Task: estimate the PBEsol+SOC result for tetragonal Zn2Ru4ZrGe (P4/mmm).
Answer: average DOS within approximately ±0.2 eV of the Fermi level 0.985 states/eV per atom